RuCo<sub>5</sub>Zr<sub>6</sub> in Cmmm; r2SCAN meta-GGA; net magnetic moment μ: 0.43 μB per atom
NbCo6Al5 in Cmmm; r2SCAN meta-GGA; net magnetic moment μ: 0.00 μB per atom